- P at the (20-21)[1-210] symmetric tilt grain boundary in hcp Ru, 1.39 solute atoms per nm²: RPBE (remark: the same calculation in r2SCAN missed its lab check) minimum segregation energy over all sites, relative to the most stable bulk Ru site (negative if bound) -1.29 eV